Calculated properties

- trigonal C2NTa6 in #149, (11-20) slab, 10.8 Å thick: DFT-PBE D(E) averaged from about 0.2 eV below to about 0.2 eV above EF 0.577 states/eV per atom